First-principles data

Crystal & System & Method & Remark & (0/−) charge transition level below the CBM [eV] & (−/2−) charge transition level below the CBM [eV] & (0/−) charge transition level above the VBM [eV] & (−/2−) charge transition level above the VBM [eV] \\
\hline
interstitial O in amorphous InGaZnO4 (cooled at 270 K/ps) & at a site where it rests at charge 0 as a peroxide ion, with O bonded to Ga at 1.98 Å, Ga at 2.12 Å, and O bonded to In at 2.09 Å, In at 2.22 Å & HSE06 (relaxed in HSE06) & a learned potential made the glass; not checked against measurements, and a related check on crystals missed; one site in one model; a lower form of another sort isn't counted & 0.77 & 1.80 & 1.63 & 0.60 \\